4H-silicon carbide (No. 186), defect pair of a hydrogen interstitial and a carbon vacancy, C_k site, net magnetic moment 1 μB when the charge is 0 and 0 μB when it is -1 by HSE06 (remark: such values missed their lab check) => lattice relaxation energy in charge state 0, starting from the relaxed structure of charge state -1 0.46 eV, Huang–Rhys factor for lattice relaxation after the charge-state change -1 → 0, evaluated in charge state 0 8.8, effective mode energy in charge state 0, one-dimensional 0/-1 configuration coordinate 45 meV, lattice relaxation energy in charge state -1, starting from the relaxed structure of charge state 0 0.41 eV, Huang–Rhys factor for lattice relaxation after the charge-state change 0 → -1, evaluated in charge state -1 7.9, effective mode energy in charge state -1, one-dimensional 0/-1 configuration coordinate 45 meV
α-quartz SiO2 (P3221), Ge on Si's site next to a vacancy of O, net spin 0 μB at charge 0 and 1 μB at charge -1 by HISS (remark: the same atoms are lower as another defect; from an extrapolated curve; such values missed their lab check) => lattice relaxation energy in charge state -1, starting from the relaxed structure of charge state 0 2.20 eV, Huang–Rhys factor for lattice relaxation after the charge-state change 0 → -1, evaluated in charge state -1 84
α-alumina (No. 167), defect pair of a hydrogen interstitial and substitutional gallium on the aluminum site, net spin moment: 0 μB for charge +1, 1 μB for charge 0, metastable defect configuration for charge 0 by HSE06 (remark: one charge is never the lowest (negative U); from an extrapolated curve; such values missed their lab check) => lattice relaxation energy in charge state 0, starting from the relaxed structure of charge state +1 1.75 eV, Huang–Rhys factor for lattice relaxation after the charge-state change +1 → 0, evaluated in charge state 0 31
monoclinic hafnium oxide, defect pair of a hydrogen interstitial and substitutional yttrium on the hafnium site, net spin moment: 1 μB for charge -1, 0 μB for charge -2, metastable defect configuration for charge -2 by r2SCAN (remark: one charge is never the lowest (negative U); the pair isn't bound at some charges; one charge would lose its carrier to a band; such values missed their lab check) => lattice relaxation energy in charge state -1, starting from the relaxed structure of charge state -2 0.58 eV, Huang–Rhys factor for lattice relaxation after the charge-state change -2 → -1, evaluated in charge state -1 17, effective mode energy in charge state -1, one-dimensional -1/-2 configuration coordinate 22 meV, effective mode energy in charge state -2, one-dimensional -1/-2 configuration coordinate 21 meV
diamond cubic Si (Fd-3m), B on Si's site next to interstitial Fe, net spin 4 μB at charge +1 and 3 μB at charge 0 by r2SCAN (remark: one charge would lose its carrier to a band; from an extrapolated curve; such values missed their lab check) => lattice relaxation energy in charge state +1, starting from the relaxed structure of charge state 0 0.02 eV, Huang–Rhys factor for lattice relaxation after the charge-state change 0 → +1, evaluated in charge state +1 1.2
2H-aluminum nitride, substitutional phosphorus on the nitrogen site, total magnetization (μB): 1 for q = +1, 0 for q = 0 by r2SCAN (remark: from an extrapolated curve; such values missed their lab check) => lattice relaxation energy in charge state +1, starting from the relaxed structure of charge state 0 0.59 eV, Huang–Rhys factor for lattice relaxation after the charge-state change 0 → +1, evaluated in charge state +1 11